DFT results

Formula, Case, Method, Remark, "Change in perpendicular dipole moment per cell from the starting surface to the end of the step (positive towards the vacuum, any evolved gas removed) [e Å]"
amorphous SiO2 with 2.1 OSiMe3 and 2.1 OH per nm², "etch step (*O)3Si(OSi(CH3)3) + HF(g) + NH3(g) → (*O)2SiF(OSi(CH3)3) + *OH + NH3(g) (HF breaking the Si-O back bond, with NH3 as the proton's relay), at the Si that starts bonded to O at 1.59, O at 1.61, O at 1.65 and O at 1.65 Å, whose 1.61 Å bond breaks, 1.45 nm² cell", r²SCAN+rVV10, one patch of a glass that a learned potential made; one site of one small amorphous model, 0.10
F-terminated Si(110) (one F per surface Si atom), "etch step (*Si)(*SiF)SiF2 + F(g) → (*Si)SiF3 + *SiF• (F• breaking the Si-Si chain bond; once the site has reacted with 1 F2), in-plane cell area of 1.25 nm²", r²SCAN+rVV10, -, 0.04